Calculated properties

[PBEsol+DMFT] W₂Nb₂S₇Te in P3m1, No. 156: largest lasting moment of a d shell in the paramagnet = 0.323 μB, largest instantaneous moment of a d shell = 1.726 μB, mass enhancement of the quasiparticles = 1.151
[PBEsol+DMFT] Ni₆AgCo in P2/m, No. 10: largest lasting moment of a d shell in the paramagnet = 1.416 μB, largest instantaneous moment of a d shell = 1.788 μB, mass enhancement of the quasiparticles = 2.875